Computed values

Calculations on the reaction O-H* + O-AlMe(OiPr)* → (O)2Al(OiPr)* + CH4 (later ligand exchange; following O-H* + AlMe2(OiPr) → O-AlMe(OiPr)* + CH4; the grafted Al is bonded to one O and one OH of the surface) on α-cristobalite SiO$_2$(101) surface with 4.9 single silanol groups/nm² (1.63 nm² cell) with HSE06-D3(BJ)//r2SCAN+rVV10 with a ωB97M-V cluster correction (remark: r2SCAN+rVV10 missed its lab check on barriers) yield a barrier height ΔE‡ of 0.92 eV and a reverse activation barrier E$_a$,r with respect to the adsorbed products of 1.64 eV.